When rhombohedral Li1 O6 Sr3 V1 (space group R-3c, #167) is calculated with GGA-PBEsol, the volumetric mass density is 4.89 g cm⁻³ and the formation energy with respect to competing phases is 39 meV per atom.

We ran r²SCAN on rhombohedral K1 Pa1 S4 Sc2 (space group R-3m, #166) and found that its volumetric mass density is 4.84 g cm⁻³, its formation energy with respect to competing phases is 11 meV per atom, its cohesive energy is 5.36 eV atom⁻¹ and its D(E_F) is 0.35 per eV per atom.